Simulation summary

CH2C(C)C(C)CH2O* + O* → CH2C(C)C(C)CHO* + OH* on Ru(0001) | rev-vdW-DF2 (remark: not checked against measurements) | ΔE of reaction with adsorbates at infinite separation: 0.45 eV
Mo (110), bare, reaction Mo(cht)(CO)3 → Mo(cht)(CO)2* + CO* (Mo(cht)(CO)3 = tricarbonyl(cycloheptatriene)molybdenum) at a full inhibitor layer of 3-hexyne (bound by hexyne → C6H9* + ½ H2; 3.3 per nm²), less one molecule per cell,, 1.54 nm² periodic slab model | rev-vdW-DF2//r²SCAN+rVV10 (remark: not checked against measurements; a spectator ligand has slipped on or left its metal) | energy change of reaction from isolated reactants to adsorbed products: -2.53 eV